DFT results

PET-OMAD-S (machine-learned potential) run on Li2CuVS4 (P-42m) (remark: doubtful: the cell and its end members may not have kept one structure) finished: energy of mixing ΔE_mix (reference states: Cu3VS4 and Li3VS4, both in space group P-43m) = -6.100 meV per atom
GGA-PBEsol run on corundum-type In2O3 (No. 167), (0001) facet, 4.8 Å film finished: ionization energy = 5.65 eV [lab value: In2O3 (Ia-3): ionisation energy 8.15 eV]
WC run on Ta2NbAl9 intermetallic (No. 12), (1 0 0) facet, 12.7 Å film finished: density of states within about 0.2 eV of the Fermi energy = 0.565 states/eV per atom
GGA-PBE run on zirconium hafnium aluminum nitride ZrHf3Al2N2 (No. 156), gallium substitutional on aluminum (Ga_Al) (next to 6 Al and 6 Hf), 12.5% Ga finished: density of states within about 0.4 eV of the Fermi energy = 0.338 states/eV per atom